Crystal	Symmetry	Case	Method	Remark	Result
a-InGaZnO (In:Ga:Zn = 10:1:1)	-	In atom (bonded to 5 O; 2.79 Å from the defect) at an O vacancy holding one H (charge +1; as H on metal; the missing O was bonded to 3 In; nearest metals In at 1.9 Å, In at 2.2 Å, In at 2.8 Å, In at 3.3 Å and In at 3.6 Å)	r2SCAN	such values missed their lab check, which had only other elements; a learned potential made the glass	quadrupole coupling C_Q of ¹¹⁵In 313 MHz; field-gradient asymmetry η 0.47
clean Mo(110)	-	reaction HfCl4 → HfCl4* (between the inhibitors) at a full inhibitor layer of trimethoxy(propyl)silane (bound by Si(nPr)(OMe)3 → SiC5H13O2* + CH2O* + ½ H2; 2.0 per nm²), cell footprint 1.54 nm², gas pressure set to 10 Pa	transition-state theory on r2SCAN+rVV10	not checked against measurements; from a constrained structure, not a true saddle; the inhibitors move aside, over an unknown barrier; the top may be a constrained point on the way into the layer; with estimated vibrations	Arrhenius activation energy of the reaction from the adsorbed state (250 °C) 0.48 eV; log10 of the prefactor of the reaction from the adsorbed state in s⁻¹ (250 °C) 12.1; log10 of the rate constant of the reaction from the adsorbed state in s⁻¹ (250 °C) 7.4; log10 of the reverse rate constant in s⁻¹ (250 °C) -6.1; log10 of the reaction probability per collision (250 °C) -5.4
non-crystalline SiO<sub>2</sub>	-	reaction Si-O + H2 → Si-H + H-O of one molecule with one Si-O bond, unreacted molecule beside one Si–O bond (1.65 Å, chosen for a low saddle-point energy), Si under attack 4-fold coordinated by O, leaving O 2-fold by Si at 157° to the bond	r2SCAN+rVV10	a learned potential made the glass	Bader charge of the attacked Si 3.27 e; Bader charge of the leaving O -1.64 e; Bader charge of the molecule's attacking H 0.01 e; Bader charge of the transferred H -0.01 e
bare (110) face of RuAl	-	surface Ru atom (bonded to 6 Al and 4 Ru, and to 2 C and Co of the adsorbate; 0.3 Å above the adsorbate-free surface's top heavy atom) beside reacted CoCp2 (split into C10H8Co (on Ru) and 2 × H (on Ru)), coverage = 1.00/nm2	r2SCAN+rVV10	other products may be lower	bond length Ru-Co (to the adsorbate) 2.85 Å
Ga in place of one Si atom 0.4 Å below the Si-terminated TaSi2(10-12) surface	-	-	RPBE on rescaled rev-vdW-DF2 geometries	the same calculation in rev-vdW-DF2 missed its lab check on pure metals	substitution energy (Ga taken from gaseous GaH3 minus 3/2 H2, Si returned to solid Si) -1.07 eV; segregation energy (from the like site 4.2 Å deep, negative if this site is favored) -0.48 eV
clean W(110)	-	reaction Ru(EtCp)2 → C14H17Ru* + H* (by C-H scission; Ru(EtCp)2 = bis(ethylcyclopentadienyl)ruthenium) at a full inhibitor layer of bis(dimethylamino)dimethylsilane (bound by SiMe2(NMe2)2 → SiC4H12N* + C2H6N*; 1.3 per nm²), 1.48 nm² surface unit cell	r2SCAN+rVV10	not checked against measurements; an unconfirmed saddle; the inhibitors move aside, over an unknown barrier	transition-state energy (relative to the separated reactants) 0.65 eV; activation barrier (from the adsorbed state) 1.42 eV; shift of the transition-state energy by the inhibitor (inhibited less uninhibited surface, each at its best site) 4.68 eV
silicon (001) (clean, 2x1 reconstruction)	-	band of the skeletal bend at C bonded to four Si (mixed with the motion of the slab's own bonds; one mode per cell) at the reacting site after the step Si2H6(g) → Si2H5* + H* (at the two atoms of one dimer (bare Si and bare C)), 2.4 nm² supercell	rev-vdW-DF2	not checked against measurements; the product may have lower forms	infrared intensity (per cell, field normal to the surface) 0.1 km/mol
orthorhombic MoN	Pnma	aluminum substitutional on molybdenum, rich limits from the elemental reference phases or the onset of spontaneous vacancy formation, neglecting secondary compound phases	r2SCAN	not checked against measurements; the perfect host can distort, which makes this less sure	solution energy (Mo-rich, Al from bulk Al) -0.37 eV; solution energy (N-rich, Al from bulk Al) -1.40 eV
a-InGaZnO (In:Ga:Zn = 1:3:2)	-	Ga atom (neighbours O at 1.82, 1.82 and 1.83 Å; nearest metal Zn at 2.84 Å; 1.92 Å from the defect) with the most spin in its sphere at an O vacancy (charge +1; the missing O was bonded to 2 Ga and 1 Zn; nearest metals Ga at 1.8 Å, Ga at 1.9 Å, Zn at 2.7 Å, Ga at 3.5 Å and Zn at 3.6 Å)	LAK on r2SCAN geometries	not checked against measurements; a learned potential made the glass; the isotropic part lacks core polarization; this form is never the stable one in HSE06	isotropic ⁶⁹Ga hyperfine coupling 943 MHz; principal ⁶⁹Ga hyperfine value (smallest in size) 884 MHz; principal ⁶⁹Ga hyperfine value (middle in size) 890 MHz; principal ⁶⁹Ga hyperfine value (largest in size) 1056 MHz
shorted MIM capacitor with a wurtzite AlN(0001) dielectric and Al(111) electrodes	-	8 cation planes thick, fcc Al strained to fit the film, abrupt single-domain model, polarized from bottom to top, with one N moved from the film's outermost layer into the electrode at the top interface, one per 58 Å², neutral cell	PBEsol with a finer k-mesh on r2SCAN+rVV10 geometries	not checked against measurements; an electrode reconstructed	energy to move that N into the electrode 3.23 eV
nitrogen incorporated in place of oxygen in an amorphous In-Ga-O network (In-to-Ga ratio of 1 to 1)	-	site: O, original bonds: O–Ga 1.84 Å, O–Ga 1.84 Å, O–In 2.18 Å	HSE06	a learned potential made the glass; not checked against measurements, and a related check on crystals missed; a single hole may be bound too weakly; one site in one model; includes a lasting rearrangement of the glass	transition level below conduction band (+1/0) 0.34 eV; transition level above valence band (+1/0) 2.47 eV
HfSiO4	I41/amd	C on O's site	G0W0 from r2SCAN + r2SCAN relaxation energies	the host's gap may be too narrow; not converged with the cell's size; not checked against measurements	transition level above valence band (-1/-2) 5.08 eV
H interstitial in amorphous In-Ga-O (In:Ga = 1:2)	-	averaged over sites	DD-PBE0	a learned potential made the glass; not checked against measurements; some of its traps are shallow in r2SCAN, and may ionise in a larger cell	transition level below conduction band (+1/-1) -0.13 eV; transition level below conduction band (+1/-1, after any downhill hop at each charge) -0.13 eV
GaN(0001), with three F for every four top Ga atoms	-	reaction GaCl2* + F* + SiCl4(g) → GaCl3* + SiFCl3(g) at a top Ga atom (originally bonded to 3 N and 3 F), 1.40 nm² cell	HSE06-D3(BJ)//r2SCAN+rVV10	not checked against measurements; a state may be metastable; the polar slab has an unscreened field	reaction energy of the ligand's uptake -0.96 eV
missing oxygen atom in amorphous In-Ga-Zn oxide with In, Ga and Zn in the atomic ratio 5:1:3	-	-	HSE06 (relaxed in HSE06)	a learned potential made the glass; not checked against measurements; the RPA puts such levels lower in energy; leaves out sites that trap nothing; some of its traps are shallow in r2SCAN, and may ionise in a larger cell	standard deviation over sites of the transition level (+2/0) 0.21 eV
gaseous Ir(PMe3)⁻	-	singlet, anion of: (trimethylphosphine)iridium	r2SCAN-D4//ωB97X-D3(BJ)	a ground state's spin is unsure; more diffuse functions might bind the anion more; the ion is at best metastable	electronic energy of the triplet relative to the singlet 0.17 eV
gas-phase electron–HCHO collision process yielding the HCO⁺ fragment ion, a neutral H atom and 2 free electrons	-	-	r2SCAN-D4//ωB97X-D3(BJ)	not checked against measurements	thermochemical threshold energy at 0 K 12.01 eV
reaction HI* + F* → HF* + I* on Ru(0001) precovered with 11.8 O per nm²	-	1.02 nm² surface supercell	r2SCAN+rVV10//rev-vdW-DF2	not checked against measurements	reaction energy (each species adsorbed separately) -1.31 eV
monoclinic HfZrO<sub>4</sub>	Pc	interstitial nitrogen, polar orthorhombic phase, Hf and Zr in alternate (001) planes, charge +2, spin 1/2, about C1 symmetry, nucleus: Hf with 7 O at 2.07 to 2.30 Å, 3.09 Å from the atom with the most spin	DD-PBE0 on HSE06 geometries	-	net spin on the atom (in its Voronoi cell) 0.010 electrons
S substituting for Cu at the (211) twin boundary in θ-CuAl2	-	segregant areal density 2.71 nm^-2	r2SCAN + Landauer transport	this method missed its lab check on pure metals' clean boundaries; may include another fault beside the boundary; the solute changed the boundary's structure; may not be converged	specific resistance added to the clean boundary's 0.351 fΩ m²; specific resistance 1.26 fΩ m²; mean electron reflection probability 54.6 %; Landauer conductance per area 0.4320 ×10¹⁵ S/m²
gas-phase dissociative electron attachment e⁻ + MoCp2Br2 → MoCpBr2 + Cp⁻	-	-	ωB97M-V//ωB97X-D3(BJ)	not checked against measurements	thermochemical threshold energy at 0 K 0.89 eV
Ge	-	mercury on a lattice site, at the measured lattice, charge -2, atom: Ge with 3 Ge at 2.42 to 2.43 Å and 1 Hg at 2.50 Å, 2.5 Å from the defect	HSE06 ΔSCF on r2SCAN geometries	such values missed their lab check; one k-point can split like atoms by about 0.3 eV	core-level Ge 2p binding-energy shift (relative to the perfect crystal) -0.97 eV
aniline adsorbed on diamond(100)-(2×1), with one H on each dimer atom	-	undissociated, 0.99 molecules/nm²	r2SCAN+rVV10	-	deformation energy of the surface 0.00 eV; deformation energy of the adsorbate 0.00 eV; interaction energy of the deformed adsorbate and surface -0.50 eV; nonlocal dispersion term of the adsorption energy -0.37 eV
P21/c monoclinic phase of Hf<sub>0.5</sub>Zr<sub>0.5</sub>O<sub>2</sub> with Zn dopants at 9.38% of cation sites and charge-neutralizing O vacancies at 4.69% of sites	-	stress-free, Zr<sub>15</sub>Hf<sub>14</sub>Zn<sub>3</sub>O<sub>61</sub> SQS supercell, one configuration	r2SCAN	not checked against measurements	shortest edge of the pseudocubic cell 5.153 Å; middle edge of the pseudocubic cell 5.164 Å; longest edge of the pseudocubic cell 5.315 Å